First-principles data

Σ37 (743)[-111] symmetric tilt grain boundary in diamond-cubic Si
functional: r2SCAN
remark: from thin grains and few k-points, so it can be tenths of an eV off; may depend on the cell's size
calculated band-gap energy: 1.00 eV